First-principles data

## Ru2Rh3Pt4(100) surface [C2/m, no. 12], 5.5 Å film
HSE06 results
E_vac − EF: 5.02 eV

## Sc4PdZnGa2, (11-20) film, about 9 Å thick ({110} on the underlying cubic axes), with Al for the outermost Ga
r2SCAN results
E_vac − EF: 3.64 eV

## AgSn5(100) surface [Cmmm, no. 65], 10.0 Å film
GAM results
E_vac − EF: 3.93 eV

## KPbBi(10-10) surface [P63mc, no. 186], 16.1 Å film
r2SCAN results
E_vac − EF: 3.39 eV